DFT results

Q: What does r2SCAN0 give for a neutral tellurium vacancy (site 3 of 3) in ordered Mg0.25Hg0.75Te in Pmn21 (32-atom host supercell)?
A: The theoretical widest gap near the Fermi level is 2.085 eV and the theoretical gap between filled and empty levels is 2.085 eV.

Task: estimate the HSE06 result for La3Y2LuO9 in P3m1.
Answer: theoretical widest gap near the Fermi level 3.131 eV and theoretical gap between filled and empty levels 3.131 eV

Q: What does AM05 give for the (101) surface of TiNi2Si3 in I4/mmm (t_film = 3.7 Å) (remark: doubtful: it includes the strain energy of another functional's geometry)?
A: The surface energy is 2.24 J/m2.

Q: What does r2SCAN give for the (100) surface of GaAl2PSb2 in Imm2 (t_film = 4.2 Å)?
A: The theoretical smallest direct gap is 2.029 eV.